Computed values

| Compound | Symmetry | Case | Theory | Remark | Result |
|---|---|---|---|---|---|
| Ir5Ti(010) | Cmmm, orthorhombic | 11.6 Å thick film | HSE06 hybrid DFT | doubtful: it includes the strain energy of another functional's geometry | surface energy 2.98 J/m² |
| Zr2Co2Au | P4/mbm | - | r2SCAN+rVV10 | - | density of states within about 0.2 eV of the Fermi level 0.904 states/eV per atom |
| V2NbC2 | R-3m, rhombohedral | - | DFT (PBEsol) | - | elastic constant C33 434.5 GPa; elastic constant C44 102.5 GPa; Poisson's ratio (Hill average) 0.265; longitudinal speed of sound in a polycrystal 8.039 km/s; transverse speed of sound in a polycrystal 4.543 km/s; elastic Debye temperature 678.4 K |
| ZrS2I2 | P-1, triclinic | - | SevenNet-l3i5+D3(BJ) (machine-learned potential) | - | volume 28.9 Å³ per atom |